DFT results

Compound	Symmetry	System	Theory	Remark	Result
TeSe	C2, No. 5	-	PBEsol	-	K0 32 GPa
RhCuMo₂	I4/mmm, No. 139	-	r2SCAN	doubtful	e-ph resistivity at room temperature (I ∥ ab) 53.59 micro-ohm cm; phonon-induced electrical resistivity in the c direction at room temperature 86.22 micro-ohm cm; λ 2.078; electron MFP at room temperature 1.875 nm
ordered MgBr₀.₅I₁.₅	Pm, No. 6	-3% [010] uniaxial strain	rVV10	-	E(ε) − E(0) 4.385 meV/atom; uniaxial stress (+ tensile, − compressive) -1.445 GPa
AlGa₅P₄Sb₂	Pmm2, No. 25	-	HSE06	-	lowest Γ-point phonon frequency excluding acoustic modes (imaginary reported as negative) 54.17 1/cm